First-principles data

Calculations on 18 nm Si with [P] = 6×10²⁰ cm⁻³ on a background of [B] = 1×10¹⁸ cm⁻³ (anneal: 1250 °C, 0.002 s) with VASP (r2SCAN) with the Fermi model yield an advance of the dopant front during drive-in of 11.4 nm, a R_sheet of 219 Ω/sq, an abruptness at the junction of 1.05 nm/decade and an active doping level at the surface of 33.1 10¹⁹ cm⁻³. With VASP (LDA), we obtain for 20 nm of Si with 1×10²¹ cm⁻³ As on 1×10¹⁸ cm⁻³ In, after 0.6 s at 1150 °C with 3 times the interstitials an advance of the dopant front during drive-in of 12.2 nm, a R_sheet of 246 Ω/sq, an abruptness at the junction of 1.24 nm/decade and an active doping level at the surface of 19.7 10¹⁹ cm⁻³.